DFT results

LuMnSiO5 (space group C2/c) was studied in r²SCAN, where its calculated density equals 6.33 g/cm^3, its energy relative to competing phases equals 44 meV atom⁻¹ and its E_coh per atom equals 6.31 eV atom⁻¹.

Sr5C2Te (space group Pmm2) was studied in r²SCAN, where its calculated density equals 3.23 g/cm^3, its energy relative to competing phases equals 56 meV atom⁻¹, its E_coh per atom equals 3.84 eV atom⁻¹ and its density of states at the Fermi level equals 0.47 per eV per atom.

Within r²SCAN, Ni2Co2SeS7 (space group P1) is found to have a calculated density of 4.94 g/cm^3, an energy relative to competing phases of 22 meV atom⁻¹, an E_coh per atom of 3.91 eV atom⁻¹ and a density of states at the Fermi level of 0.19 per eV per atom.

Within r2SCAN+rVV10, Al2CuO6Sb (space group C2/m) is found to have a calculated density of 4.41 g/cm^3, an energy relative to competing phases of 205 meV atom⁻¹ and an E_coh per atom of 5.31 eV atom⁻¹.

Within r²SCAN, N4Sr2TiZn2 (space group P21/c) is found to have a calculated density of 5.12 g/cm^3, an energy relative to competing phases of 117 meV atom⁻¹ and an E_coh per atom of 4.21 eV atom⁻¹.

MnO3Tc (space group R-3) was studied in r2SCAN+U, where its calculated density equals 5.89 g/cm^3 and its energy relative to competing phases equals -12 meV atom⁻¹.

Within r²SCAN, Sc4Si3 (space group I-43d) is found to have a calculated density of 3.19 g/cm^3, an E_coh per atom of 5.07 eV atom⁻¹ and a density of states at the Fermi level of 0.13 per eV per atom.

GeSiTe3 (space group P-31m) (non-spin-polarized) was studied in r2SCAN+rVV10, where its calculated density equals 5.54 g/cm^3, its E_coh per atom equals 3.34 eV atom⁻¹ and its density of states at the Fermi level equals 0.462 per eV per atom.

Within r2SCAN+rVV10, Sb2Si2Te (space group P-3m1) (non-spin-polarized) is found to have a calculated density of 5.19 g/cm^3, an E_coh per atom of 3.52 eV atom⁻¹ and a density of states at the Fermi level of 0.096 per eV per atom.

Zn2TeS (space group Cm) was studied in r²SCAN, where its calculated density equals 5.08 g/cm^3, its energy relative to competing phases equals 50 meV atom⁻¹ and its E_coh per atom equals 2.77 eV atom⁻¹.

MoN7 (space group P4mm) was studied in GGA-PBEsol, where its calculated density equals 1.95 g/cm^3, its energy relative to competing phases equals 519 meV atom⁻¹ and its density of states at the Fermi level equals 0.15 per eV per atom.

Within r²SCAN, La3O5 (space group P63/mcm) is found to have a calculated density of 6.90 g/cm^3, an energy relative to competing phases of 149 meV atom⁻¹ and an E_coh per atom of 6.58 eV atom⁻¹.